First-principles data

1. Pt(c-CH<sub>2</sub>CH<sub>2</sub>CHCHCH<sub>2</sub>CHCHCH)(CH<sub>3</sub>)<sub>2</sub>* → Pt(CH<sub>3</sub>)<sub>2</sub>* + c-CH<sub>2</sub>CH<sub>2</sub>CHCHCH<sub>2</sub>CHCHCH* on Pt(111): RPBE//rev-vdW-DF2 (remark: this method puts whole depositions too far uphill; an adsorbate's ring lies on the surface, and has nearly left its metal) reaction energy relative to isolated adsorbed species, without coadsorbate interactions -0.49 eV
2. adsorbate-free wurtzite-structure ZnO(10-10), ordered monolayer of the phosphonic acid C11H25O4P (R-PO(OH)2 → RPO3H* + H*, R = 11-hydroxyundecyl, H* on a surface anion), 3.98 molecules per square nanometre, with 2 in the computational cell: rev-vdW-DF2 (remark: this kind of calculation missed its lab check; such changes were mostly too negative; a proton has passed between the heads, so the equation gives their average form) coating-induced vacuum level shift without band bending 0.77 eV
3. CNH/RuAl(110) with mixed Al/Ru termination: rev-vdW-DF2 (remark: this method missed its lab check) formation energy taking CH<sub>4</sub>(g), NH<sub>3</sub>(g) and H<sub>2</sub>(g) as reference states 1.28 eV
4. reaction ZrCpCl3(g) + 3 SiH2I2(g) → ZrSi2(s) + CpH(g) + SiI4(g) + 3 HCl(g) + 2 HI(g): RPBE//rev-vdW-DF2 (remark: this method missed its lab check, putting depositions too far uphill) electronic energy of reaction 4.74 eV, reaction free energy at 200 °C with each gas at 1 bar 3.09 eV, reaction free energy at 300 °C with each gas at 1 bar 2.77 eV, reaction free energy at 400 °C with each gas at 1 bar 2.45 eV
5. adsorbate-free Ge(100) with buckled Ge-Ge dimers in a p(2×2) arrangement, F atom (bonded to C; one of 3 alike) of intact adsorbed CF3COOH, at a coverage of 0.78/nm²: PBEsol ΔSCF on r²SCAN+rVV10 geometries (remark: not checked against measurements) F 1s binding energy minus that of F bonded to C in gaseous CF<sub>3</sub>COOH -2.23 eV
6. OH-terminated α-cristobalite SiO<sub>2</sub>(101) bearing 4.9 single Si–OH groups per square nanometer, N atom (in C12H29HfN3; bonded to 2 C and Hf; N-C 1.38 to 1.46 Å, N-Hf 2.10 Å) of the adsorbed product of the step O-Hf(NEt2)3* + H → O-Hf(NEt2)2(NEtCHMe)* + H2 (earlier: Hf(NEt2)4 binds at O-H and loses NEt2 as HNEt2), at a coverage of 0.61/nm²: r²SCAN ΔSCF on r²SCAN+rVV10 geometries (remark: not checked against measurements; the product may have lower forms) N 1s binding energy shift with respect to N bonded to 2 C and Hf in gas-phase tetrakis(diethylamido)hafnium 0.73 eV
7. Zn2SnO4 (P4122) with F on 3.12% of the O sites (1.5×10²¹ cm⁻³), periodic array of neutral dopants, site beside 3 Zn and 1 Sn, at the undoped r2SCAN lattice, site symmetry 1, no spin-orbit coupling: TASK on r²SCAN geometries (remark: not checked against measurements; another form is close in energy, and other methods may prefer it) penetration of the Fermi level into the conduction band 1.273 eV
8. O_i at the SiO<sub>2</sub>/GaN interface for both polarities of GaN, 3.0 Å into the GaN from interface 1, the Ga face, (0001), of GaN against SiO2, bonded to 4 Ga at charge +2, bonded to 3 Ga + 1 N at charge 0: hybrid DFT (HSE06) (remark: one site in one model; the defect moves or rebonds away from this site) total spin magnetisation in charge state +1 1 μ_B, shortest interatomic distance from the O atom to a bonded neighbour, Ga, charge state +1 2.017 Å, IAO charge of the O atom, charge state +1 -0.70 e, largest Hirshfeld-projected spin on any one atom, an N atom, charge state +1 0.57 μ_B
9. gaseous PH2(OMe), name: methoxyphosphine: binary-encounter-Bethe (BEB) theory on G0W0 levels//ωB97X-D3(BJ) (remark: not checked against measurements) electron-impact total ionization cross section (TICS) at 100 eV 8.70 Å², electron-impact total ionization cross section (TICS) at 200 eV 6.89 Å², electron-impact total ionization cross section (TICS) at 500 eV 4.03 Å², electron-impact total ionization cross section (TICS) at 1000 eV 2.44 Å²
10. gaseous GeCl2(NEt2), name: dichloro(diethylamido)germanium: G0W0@ωB97X-D3(BJ)//ωB97X-D3(BJ) (remark: not checked against measurements) binding energy of occupied level 13 counted down from the HOMO, degenerate levels counted once 13.6 eV, binding energy of occupied level 14 counted down from the HOMO, degenerate levels counted once 13.8 eV, binding energy of occupied level 15 counted down from the HOMO, degenerate levels counted once 14.6 eV, binding energy of occupied level 16 counted down from the HOMO, degenerate levels counted once 14.6 eV, binding energy of occupied level 17 counted down from the HOMO, degenerate levels counted once 15.2 eV, binding energy of occupied level 18 counted down from the HOMO, degenerate levels counted once 16.1 eV
11. aqueous cleavage of the Si-N bond of the silicon-rich nitride cluster model Si(SiH<sub>3</sub>)<sub>2</sub>(NH<sub>2</sub>)-NHSiH<sub>3</sub> by HF, microsolvated by 3 extra waters, 1 mol/L etchant, associative route: ωB97M-V/SMD//B3LYP-D4 (remark: this method missed its lab check; probably overstates the barrier, as another protonated group would leave first; a lower path may exist; ωB97M-V's Si-N barriers are far below those from measured etch rates) ΔG‡(25 °C, largest rise from reactants or any earlier minimum) 71.9 kJ mol⁻¹, lg(k/s⁻¹) per bond from Eyring theory at 25 °C and c(etchant) = 1 mol/L 0.2, common logarithm of the per-bond second-order rate constant k<sub>2</sub> in L mol⁻¹ s⁻¹ (Eyring theory, 25 °C, infinite dilution) 6.0
12. Bi diffusion along the fcc Cu Σ3[1-10](111) STGB: DFT (r2SCAN) (remark: this method missed its lab check) activation energy Q for diffusion parallel to [1-10], incl. any defect formation 1.41 eV, activation energy Q for diffusion parallel to [11-2], incl. any defect formation 1.41 eV, minimum activation energy over directions, referenced to bulk diffusion -0.05 eV, minimum Q<sub>gb</sub> plus segregation energy, relative to lattice diffusion -0.02 eV